Calculated properties

Calculations on CaCu5-type YCu5 (P6/mmm) with DFT-r2SCAN yield a field gradient Vzz (Y) of 6.81 ×10²¹ V/m² and a field gradient's asymmetry (Y) of 0.00.
With DFT-r2SCAN, we obtain for tricopper silicide (Imm2) a permittivity at 633 nm (ε1) of -6.4 and a permittivity at 633 nm (ε2) of 23.